Calculations on the initial uptake of MoCl5 after the inhibitor 3-hexyne (100 Pa; a layer with a one-molecule gap in each cell wherever it stays) on bare Mo(110) vs. AlN(0001), surface Al atoms ¾ NH2-capped and ¼ NH3-capped (10 Pa precursor partial pressure) with transition-state theory on r2SCAN+rVV10 (no better than guessing on published processes) (remark: this method missed its lab check on sticking probabilities; first steps on ideal surfaces, not a film's selectivity; this approach missed its lab check on selectivity; uptake on AlN may be too low; uptake on Mo(110) may be too high) yield a log10 of the relative uptake rate on Mo(110) versus AlN at 250 °C of 3.2, a log10 of the relative uptake rate on Mo(110) versus AlN at 400 °C of 3.6 and a log10 of the relative uptake rate on Mo(110) versus AlN at 550 °C of 3.8.